First-principles data

The reaction C6H15Si* + H2O → C6H16OSi + H* at a full inhibitor layer of butyl(dimethylamino)dimethylsilane (bound by SiMe2(nBu)(NMe2) + H* → SiC6H15* + C2H7N; 2.5 per nm²) on amorphous HfO2 with 6.7×10¹⁴ OH/cm² (1.19 nm² cell) was studied in HSE06-D3(BJ)//r2SCAN+rVV10 (remark: r2SCAN+rVV10 missed its lab check on layers' densities and losses; one patch of a glass that a learned potential made), where its ΔE, separated reactants → adsorbed products equals -0.02 eV.